Compound  Symmetry  Case  Theory  Remark  Result  measured
ε-titanium hydride  I4/mmm  ε_biaxial = +1.6%, strain plane (001)  PBEsol  -  lattice constant a 3.227 Å; lattice constant c 4.052 Å  unstrained TiH2 (ε, face-centred tetragonal, I4/mmm): a = 4.44 Å (face-centred tetragonal cell, cathodically formed hydride layer)
BaZnOS  Cmcm  In substituting for Zn, 25% In  r²SCAN  -  lattice constant a 4.166 Å; lattice constant b 12.81 Å; lattice constant c 6.139 Å; mean distance from the doped site to its 2 nearest neighbours 2.141 Å; change in volume per atom 4.841 %  -
PbCdTe2  R-3m  -  PBEsol  -  lattice constant a 4.406 Å; lattice constant c 21.47 Å; density 7.930 g/cm³; mean distance to the nearest neighbour 3.067 Å; shortest distance between two atoms 3.021 Å  -
H2ZnSiO4  Pm  aluminum at the silicon position (Al_{Si}), 1 out of 4  PBEsol  -  lattice constant a 4.319 Å; lattice constant b 2.825 Å; lattice constant c 4.877 Å; mean distance from the doped site to its 6 nearest neighbours 1.927 Å; change in volume per atom 0.630 %  -
ordered MnHf0.5Ti0.5O3  R3  zirconium at the hafnium position (Zr_{Hf}), 1 out of 4  LDA  -  lattice constant a 5.128 Å; lattice constant c 13.97 Å; mean distance from the doped site to its 6 nearest neighbours 2.096 Å; change in volume per atom 0.193 %  -
RhCu2  I4/mmm  -  PBE  -  lattice constant a 2.659 Å; lattice constant c 10.87 Å; density 9.941 g/cm³; mean distance to the nearest neighbour 2.581 Å; shortest distance between two atoms 2.551 Å  -
ordered In0.75Ga0.25Te0.25Se0.75  P3m1  -  PBE+D3(BJ)  -  lattice constant a 4.043 Å; lattice constant c 16.50 Å  -
chromium diantimonide  Pnnm  silicon at the antimony position (Si_{Sb}), 1 out of 16  PBE  not the ground state  lattice constant a 6.032 Å; lattice constant b 6.878 Å; lattice constant c 3.335 Å; mean distance from the doped site to its 4 nearest neighbours 2.608 Å; change in volume per atom -2.736 %  -
C  -  sheet  PBEsol  -  lattice constant a 2.459 Å; height between the outermost atoms 0.000 Å  -
ordered TiPtGe0.5Si0.5  R3m  -  PBEsol  -  lattice constant a 4.153 Å; lattice constant c 20.37 Å  -
ordered W0.75Mo0.25S0.5Se1.5  P3m1  -  PBE+D3(BJ)  -  lattice constant a 3.245 Å; lattice constant c 25.20 Å  -
SrMg2 Laves phase  -  -  PBEsol  -  lattice constant a 6.416 Å; lattice constant c 10.24 Å; density 2.477 g/cm³; mean distance to the nearest neighbour 3.336 Å; shortest distance between two atoms 3.165 Å  a = 6.43, c = 10.47 Å (C14 (MgZn2 type))
ScIn3Al2N6  P3m1  -  PBE  -  lattice constant a 3.415 Å; lattice constant c 16.61 Å  -
alpha-cristobalite silica  P41212  -  LDA  -  lattice constant a 4.955 Å; lattice constant c 6.882 Å; density 2.362 g/cm³; mean distance to the nearest neighbour 1.613 Å; shortest distance between two atoms 1.613 Å  a = 4.973, c = 6.926 Å (α-cristobalite), density 2.26 g/cm³ (cristobalite, X-ray density, phase in fly ash sintered at 1200 C, X-ray diffraction)
L21 NbRu2Al  -  lead at the aluminum position (Pb_{Al}), 1 out of 8  r²SCAN  -  lattice constant a 6.189 Å; mean distance from the doped site to its 8 nearest neighbours 2.750 Å; change in volume per atom 1.654 %  -
ordered Cd0.2Zn0.8S  R3m  nitrogen at the sulfur position (N_{S}) (site 2 of 5), with 6.67% nitrogen  PBE  -  lattice constant a 3.858 Å; lattice constant c 47.92 Å; mean distance from the doped site to its 4 nearest neighbours 1.995 Å; change in volume per atom -3.417 %  -